The (B_C + Mg_Si) complex in 4H-silicon carbide in P6₃mc (in the hh configuration (C on h, Si on h), M = 0 μB (q = +3) and 1 μB (q = +2), metastable structure at q = +2) was studied in DD-r2SCAN (remark: it has rearranged away from the named sites; the same atoms are lower as another defect; one charge is never the lowest (negative U); such values missed their lab check), where its vertical transition energy for radiative electron capture, initial charge state +3 equals 1.57 eV and its vertical photoionization energy for hole emission from charge state +3 equals 1.93 eV.